{"compound": "Al17O21N3", "space_group": "#1", "method": "DFT (r2SCAN)", "remark": "signs depend on the cell's orientation", "second-harmonic coefficient (d23) [pm/V]": -0.03, "second-harmonic coefficient (d16) [pm/V]": -0.02, "second-harmonic coefficient (d33) [pm/V]": -0.01, "second-harmonic coefficient (d14) [pm/V]": 0.01}
{"compound": "Ta2PtSe7", "space_group": "#12", "method": "r2SCAN + SOC", "remark": "The undoped crystal's own electrons and holes change the coefficient by 10 μV/K or more up to 10²⁰ per cm³ at 300 K, up to 10²¹ at 600 K and up to 10²¹ at 900 K, and the second set's often at heavier doping and lower temperature too. Those values, of which some even have their sign reversed, hang on the overlap, and on giving electrons and holes the same relaxation time. r2SCAN can close a real gap. HSE06 gives these bands no gap", "undoped Seebeck coefficient (300 K) [μV/K]": -8, "undoped Seebeck coefficient (600 K) [μV/K]": -11, "undoped Seebeck coefficient (900 K) [μV/K]": -11}
{"compound": "PdAsSe", "space_group": "P213", "method": "DFT (r2SCAN)", "superconducting gap [meV]": 0.17, "gap spread [%]": 35, "London penetration depth [nm]": 67, "coherence length [nm]": 330, "Sommerfeld coefficient with phonon enhancement [mJ/(K² mol of formula units)]": 6.7, "states of both spins at Fermi level [per eV per atom]": 0.64}
{"compound": "Ba3HfF10", "space_group": "#63", "method": "DFT (r2SCAN)", "energy above hull [meV/atom]": 4, "cohesive energy [eV/atom]": 5.74, "density [g/cm³]": 5.84, "formation energy with spin-orbit coupling [eV/atom]": -4.216}
{"compound": "Ca2RuF8", "space_group": "#12", "method": "DFT (r2SCAN)", "remark": "without LO-TO splitting", "top optical phonon [cm-1]": 658}
{"compound": "KSr4(BO3)3", "space_group": "#40", "method": "DFT (r2SCAN)", "strongest infrared line [cm-1]": 1246, "strongest infrared line's intensity [km/mol]": 2809, "total infrared intensity [km/mol]": 11235, "highest polar longitudinal frequency [cm-1]": 1341}
{"compound": "Nd3Si2S8I", "space_group": "#15", "system": "at T = 300 K", "method": "DFT (r2SCAN)", "frequency below which heat is carried (50%) [cm-1]": 33, "frequency below which heat is carried (90%) [cm-1]": 122}
{"compound": "AuScS2", "space_group": "R3m", "method": "DFT (r2SCAN)", "largest electrons' part of the Pockels coefficient [pm/V]": 1.42}